First-principles data

Q: What does PBEsol on HSE06 geometries give for Y on Zr's site next to a vacancy of O in monoclinic ZrO2 (P21/c) (charge 0, spin 1/2, on the O site with 3 Zr at a mean 2.09 Å, about C1 symmetry, nucleus: O with 4 Zr at 2.09 to 2.27 Å, 4.99 Å from the atom with the most spin)?
A: The isotropic hyperfine interaction with the oxygen-17 nucleus is -6.13 MHz, the ¹⁷O dipolar hyperfine coupling T (A∥ = a$_{iso}$ + 2T) is -1.43 MHz, the ¹⁷O nuclear quadrupole coupling e²Qq/h is -0.72 MHz and the Voronoi spin population of the atom is 0.011 electrons.

Task: estimate the HSE06 result for the Nb$_{Hf}$-Si$_{Hf}$ associate in monoclinic HfO$_2$ (charge -2, spin 1/2, about C1 symmetry, nucleus: O with 3 Hf at 2.07 to 2.15 Å, 6.22 Å from the atom with the most spin) (remark: may be spin-contaminated).
Answer: isotropic hyperfine interaction with the oxygen-17 nucleus 27.5 MHz, ¹⁷O dipolar hyperfine coupling T (A∥ = a$_{iso}$ + 2T) 3.93 MHz, ¹⁷O nuclear quadrupole coupling e²Qq/h 0.96 MHz, electric field gradient asymmetry parameter 0.21, Voronoi spin population of the atom -0.041 electrons and s-orbital spin population in the atom's PAW sphere -0.003 electrons

Task: estimate the PBEsol on HSE06 geometries result for the Al$_{Zr}$-Ta$_{Hf}$ associate in ordered Hf$_{0.5}$Zr$_{0.5}$O$_2$ (No. 7) (polar orthorhombic phase, Hf and Zr in alternate (001) planes, charge +1, spin 1/2, about C1 symmetry, nucleus: O with 1 Al at 1.96 Å, 1 Hf at 2.32 Å and 1 Zr at 2.48 Å, with the most spin) (remark: a lower, rearranged state exists).
Answer: isotropic hyperfine interaction with the oxygen-17 nucleus -27.5 MHz, ¹⁷O dipolar hyperfine coupling T (A∥ = a$_{iso}$ + 2T) -92.7 MHz, ¹⁷O nuclear quadrupole coupling e²Qq/h -9.10 MHz and Voronoi spin population of the atom 0.621 electrons

Q: What does HSE06 give for the Li$_{Mg}$-Na$_{Mg}$ associate in B1 MgO (charge 0, spin 1, about C2v symmetry, nucleus: O with 6 Mg at 2.10 to 2.17 Å, 2.73 Å from the atom with the most spin, mean of 2 alike) (remark: HSE06, which gave the structure, may spread the hole too far)?
A: The isotropic hyperfine interaction with the oxygen-17 nucleus is -7.31 MHz, the ¹⁷O dipolar hyperfine coupling T (A∥ = a$_{iso}$ + 2T) is -10.8 MHz, the ¹⁷O nuclear quadrupole coupling e²Qq/h is -2.57 MHz, the electric field gradient asymmetry parameter is 0.19, the Voronoi spin population of the atom is 0.128 electrons and the s-orbital spin population in the atom's PAW sphere is 0.003 electrons.

Q: What does r2SCAN on HSE06 geometries give for the point defect Rh$_{i}$ in α-Al$_2$O$_3$ (No. 167) (charge 0, spin 1/2, about C1 symmetry, nucleus: O with 4 Al at 1.89 to 2.01 Å and 1 Rh at 2.41 Å, 2.41 Å from the atom with the most spin) (remark: in a test radical the isotropic part was over 25% off the all-electron value)?
A: The isotropic hyperfine interaction with the oxygen-17 nucleus is -46.3 MHz and the ¹⁷O dipolar hyperfine coupling T (A∥ = a$_{iso}$ + 2T) is -7.87 MHz.

Task: estimate the HSE06 result for the Fe$_{Ga}$-Mg$_{Ga}$ associate in monoclinic Ga$_2$O$_3$ (charge +1, spin 3/2, on the Ga site with 6 O at a mean 2.00 Å and the Ga site with 6 O at a mean 2.00 Å, about C1 symmetry, nucleus: O with 1 Fe at 1.91 Å and 3 Ga at 1.92 to 2.20 Å, 1.91 Å from the atom with the most spin) (remark: the ground state is unsure).
Answer: isotropic hyperfine interaction with the oxygen-17 nucleus -2.14 MHz, ¹⁷O dipolar hyperfine coupling T (A∥ = a$_{iso}$ + 2T) 5.67 MHz, ¹⁷O nuclear quadrupole coupling e²Qq/h -5.83 MHz, electric field gradient asymmetry parameter 0.60, Voronoi spin population of the atom -0.080 electrons and site-projected net spin of p character (PAW sphere) -0.074 electrons

Task: estimate the HSE06 result for the point defect Pd$_{Ti}$ in rutile (TiO$_2$) (charge -2, spin 1, about D2h symmetry, nucleus: O with 2 Ti at 1.86 Å and 1 Pd at 2.10 Å, 2.1 Å from the atom with the most spin, mean of 2 alike).
Answer: isotropic hyperfine interaction with the oxygen-17 nucleus -38.6 MHz, ¹⁷O dipolar hyperfine coupling T (A∥ = a$_{iso}$ + 2T) -3.38 MHz, ¹⁷O nuclear quadrupole coupling e²Qq/h -2.78 MHz, electric field gradient asymmetry parameter 0.36, Voronoi spin population of the atom 0.049 electrons and s-orbital spin population in the atom's PAW sphere 0.009 electrons

Q: What does HSE06 give for the point defect Tc$_{Sn}$ in rutile SnO$_2$ (charge +1, spin 1, about C2h symmetry, nucleus: O with 1 Tc at 1.99 Å and 2 Sn at 2.09 to 2.10 Å, 1.99 Å from the atom with the most spin, mean of 2 alike)?
A: The isotropic hyperfine interaction with the oxygen-17 nucleus is -1.77 MHz, the ¹⁷O dipolar hyperfine coupling T (A∥ = a$_{iso}$ + 2T) is -4.48 MHz, the ¹⁷O nuclear quadrupole coupling e²Qq/h is 5.90 MHz, the electric field gradient asymmetry parameter is 0.16, the Voronoi spin population of the atom is 0.084 electrons and the s-orbital spin population in the atom's PAW sphere is 0.001 electrons.

Q: What does DD-PBE0 on HSE06 geometries give for Mo on Ge's site in rutile GeO2 (P42/mnm) (charge +1, spin 1/2, about D2h symmetry, nucleus: O with 3 Ge at 1.88 to 1.92 Å, 3.45 Å from the atom with the most spin, mean of 4 alike)?
A: The isotropic hyperfine interaction with the oxygen-17 nucleus is -4.40 MHz, the ¹⁷O dipolar hyperfine coupling T (A∥ = a$_{iso}$ + 2T) is -0.97 MHz, the ¹⁷O nuclear quadrupole coupling e²Qq/h is 8.12 MHz and the Voronoi spin population of the atom is 0.005 electrons.

Task: estimate the r2SCAN on HSE06 geometries result for the Ga$_{Si}$-K$_{i}$ associate in α-quartz SiO$_2$ (charge +1, spin 1/2, about C1 symmetry, nucleus: O with 1 Si at 1.62 Å, 1 Ga at 1.81 Å and 1 K at 2.77 Å, 2.47 Å from the atom with the most spin) (remark: HSE06, which gave the structure, may spread the hole too far; in a test radical the isotropic part was over 25% off the all-electron value).
Answer: isotropic hyperfine interaction with the oxygen-17 nucleus -35.8 MHz and ¹⁷O dipolar hyperfine coupling T (A∥ = a$_{iso}$ + 2T) -41.2 MHz

Task: estimate the PBEsol on HSE06 geometries result for the Al$_{Si}$-Al$_{Si}$ associate in zircon-type HfSiO$_4$ (charge -1, spin 1/2, about Cs symmetry, nucleus: O with 1 Al at 1.73 Å and 2 Hf at 2.04 to 2.18 Å, 2.75 Å from the atom with the most spin, mean of 2 alike) (remark: this charge is never the stable one).
Answer: isotropic hyperfine interaction with the oxygen-17 nucleus -3.86 MHz, ¹⁷O dipolar hyperfine coupling T (A∥ = a$_{iso}$ + 2T) -11.9 MHz, ¹⁷O nuclear quadrupole coupling e²Qq/h -0.55 MHz and Voronoi spin population of the atom 0.077 electrons

Task: estimate the r2SCAN on HSE06 geometries result for the Al$_{La}$-Al$_{La}$ associate in A-type La$_2$O$_3$ (charge +1, spin 1/2, about C1 symmetry, nucleus: O with 5 La at 2.74 to 2.81 Å and 6 O at 2.96 to 3.14 Å, with the most spin) (remark: in a test radical the isotropic part was over 25% off the all-electron value).
Answer: isotropic hyperfine interaction with the oxygen-17 nucleus -88.5 MHz and ¹⁷O dipolar hyperfine coupling T (A∥ = a$_{iso}$ + 2T) -117 MHz

Q: What does HSE06 give for Bi on Y's site in cubic Y2O3 (Ia-3) (charge -3, spin 1/2, on the Y site with 6 O at a mean 2.28 Å, about C1 symmetry, nucleus: O with 3 Y at 2.10 to 2.27 Å, 3.2 Å from the atom with the most spin) (remark: this charge is never the stable one)?
A: The isotropic hyperfine interaction with the oxygen-17 nucleus is -10.2 MHz, the ¹⁷O dipolar hyperfine coupling T (A∥ = a$_{iso}$ + 2T) is -4.13 MHz, the ¹⁷O nuclear quadrupole coupling e²Qq/h is -1.27 MHz, the electric field gradient asymmetry parameter is 0.67, the Voronoi spin population of the atom is 0.039 electrons and the s-orbital spin population in the atom's PAW sphere is 0.001 electrons.